First-principles data

Calculations on Hf(NMe2)4 adsorbed on bare RuO2(110) (coverage 0.85 per nm², reacted: its Hf on 3 O and 1 Ru, 2 of its N on 1 Ru, rearranged, and in the adsorbate 1 N-N bond formed) with vdW-DF2 (remark: the same calculation in r2SCAN+rVV10 missed its lab check; other products may be lower) yield a reactive adsorption energy from the gas (negative if exothermic) of -3.50 eV.